Simulation summary

Task: estimate the HSE result for B1 zirconium nitride (-0.8% biaxial strain in the (111) plane) (remark: without LO-TO splitting).
Answer: highest zone-center phonon frequency 517 cm⁻¹

Q: What does GGA-PBEsol give for GeSi$_3$Ti$_2$W$_2$ (space group Pm, no. 6) (remark: without LO-TO splitting)?
A: The highest zone-center phonon frequency is 419 cm⁻¹.

Task: estimate the MACE-MPA-0+D3(BJ) (machine-learned potential) result for CsCuSe (space group Cmcm, no. 63) (-2.4% uniaxial strain along [100]) (remark: without LO-TO splitting).
Answer: highest zone-center phonon frequency 323 cm⁻¹

Task: estimate the r²SCAN+D3(BJ) result for MoS$_3$SeTa (space group P3m1, no. 156) (remark: without LO-TO splitting).
Answer: highest zone-center phonon frequency 452 cm⁻¹